Computed values

Within HSEsol, a neutral Ni-on-W antisite in WCoNi2 in I-4m2 (32-atom cell) is found to have a density of states within about 0.4 eV of the Fermi energy of 0.502 states/eV per atom.

Within HSE, Ta₂Rh₅Ni in Pbam, no. 55 is found to have a density of states within about 0.4 eV of the Fermi energy of 0.473 states/eV per atom.

A neutral Ta antisite on the Si site in TaNb₂SiC₄ in P3m1, no. 156 (32 atoms per supercell) was studied in r²SCAN, where its density of states within about 0.4 eV of the Fermi energy equals 0.372 states/eV per atom.

BaLaGe₂ in Cmcm, no. 63 was studied in MS-B86bl, where its density of states within about 0.4 eV of the Fermi energy equals 0.662 states/eV per atom.

Fe incorporated on the Ni sublattice (site 1 of 4) in ordered TiNiGe₀.₇₅Si₀.₂₅ in Pm, no. 6 (1 in every 8 substituted) was studied in r²SCAN, where its density of states within about 0.4 eV of the Fermi energy equals 0.540 states/eV per atom, its spin polarization near EF equals -12.18 %, its cell spin magnetic moment equals 1.796 μ_B and its largest local spin magnetic moment μ_spin equals 2.249 μ_B.

Sb substituting for Pt (site 4 of 4) in Pt4SSe7 in P3m1 (1 in 12) was studied in OFR2, where its density of states within about 0.4 eV of the Fermi energy equals 0.210 states/eV per atom.

Within r²SCAN+D3(BJ)-ATM, Au incorporated on the Pd sublattice (site 3 of 3) in La₂Pd₄GaAs₃ in C222, no. 21 (1 in every 12 substituted) is found to have a density of states within about 0.4 eV of the Fermi energy of 0.425 states/eV per atom.

Within HSE12s, Ta₄AuC₃ in P6₃/mmc, no. 194 is found to have a density of states within about 0.4 eV of the Fermi energy of 0.330 states/eV per atom.

hexagonal Sb₂Te was studied in r²SCAN, where its density of states within about 0.4 eV of the Fermi energy equals 0.156 states/eV per atom.

NiCuTe in F4̄3m, no. 216 was studied in HSE, where its density of states within about 0.4 eV of the Fermi energy equals 0.395 states/eV per atom.

Within GGA-PBEsol, As incorporated on the Si sublattice (next to 4 Co and 6 Si) in MoRuCoSi₃ in R3m, no. 160 (1 in every 18 substituted) is found to have a density of states within about 0.4 eV of the Fermi energy of 0.370 states/eV per atom.

Within GGA-PBEsol, Pb incorporated on the Sb sublattice in La₄SbSe₃ in I4/mmm, no. 139 (1 in every 5 substituted) is found to have a density of states within about 0.4 eV of the Fermi energy of 0.550 states/eV per atom.

Within HSE, a neutral Cu antisite on the Ta site in TaCuGaAl in Pmmm, no. 47 (32 atoms per supercell) is found to have a density of states within about 0.4 eV of the Fermi energy of 0.207 states/eV per atom.

ordered Ba₀.₅Sr₀.₅AgZn in P3̄m1, no. 164 was studied in r²SCAN, where its density of states within about 0.4 eV of the Fermi energy equals 0.646 states/eV per atom.

Within r²SCAN, a neutral N monovacancy (site 2 of 3) in Zr₇CN₆ in C2/m, no. 12 (42 atoms per supercell) is found to have a density of states within about 0.4 eV of the Fermi energy of 0.309 states/eV per atom.

Within HSEsol, W incorporated on the Mo sublattice in Nb₂Mo₂AlC₃ in P6₃/mmc, no. 194 (doped with 6.25% tungsten) is found to have a density of states within about 0.4 eV of the Fermi energy of 0.350 states/eV per atom.